formula, space group, system, theory, remark, result
monoclinic ordered SnS₀.₂₅Se₀.₅Te₀.₂₅, No. 6, -, MS2, -, hole mass (harmonic mean over directions) 0.754 m_e
In2GeHfO7, Cm, -, GGA-PBE, doubtful, hole mass (harmonic mean over directions) 2.381 m_e
ordered W₀.₅Mo₀.₅STe, -, "2D form, biaxial in-plane strain ε = +3%", GGA-PBEsol, doubtful, hole mass (harmonic mean over directions) 0.484 m_e
HfZrSe4, -, "sheet, +3% uniaxial strain along a shortest lattice vector, other dimensions held", DFT-LDA, -, "hole mass (harmonic mean over directions) 0.152 m_e; energy relative to the unstrained cell 7.428 meV/atom; uniaxial stress, positive in tension 2.056 N/m"
rhombohedral Cs₂O, No. 166, -, GGA-PBE, doubtful, hole mass (harmonic mean over directions) 3.855 m_e
cubic SrTiO₃, -, pressure: 1.5 GPa, GGA-PBEsol, doubtful, hole mass (harmonic mean over directions) 1.107 m_e
trigonal ordered Cd₀.₅Zn₀.₅Te, No. 156, -, r²SCAN, -, hole mass (harmonic mean over directions) 0.305 m_e
monoclinic ordered Ge₀.₅Si₂.₅N₄, No. 6, -, GGA-PBEsol, -, hole mass (harmonic mean over directions) 1.060 m_e
monoclinic Pb₃Nb₂SnO₉, No. 8, -, r²SCAN, -, hole mass (harmonic mean over directions) 2.639 m_e
tetragonal GaBP₂, No. 115, -, GGA-PBEsol, doubtful: the gap is so narrow that the bands may be inverted, hole mass (harmonic mean over directions) 0.238 m_e
rhombohedral ordered AlP₀.₅As₀.₅, No. 160, -, PW91, -, hole mass (harmonic mean over directions) 0.279 m_e
monoclinic ordered MoS₀.₂₅Se₀.₂₅Te₁.₅, No. 6, uniaxially strained by +1.5% along [010], rev-vdW-DF2, doubtful, hole mass (harmonic mean over directions) 1.803 m_e
rhombohedral BaSnCl₄, No. 166, -, GLLB-SC, doubtful, hole mass (harmonic mean over directions) 2.910 m_e
YIn2GaO6, R3, -, GGA-PBE, doubtful, hole mass (harmonic mean over directions) 2.901 m_e
trigonal ordered Sn₀.₁₂₅Si₀.₈₇₅C, No. 156, -, r²SCAN, -, hole mass (harmonic mean over directions) 0.608 m_e
high quartz (SiO₂), -, (0001) plane strained biaxially by +3%, optB88-vdW, doubtful, hole mass (harmonic mean over directions) 2.529 m_e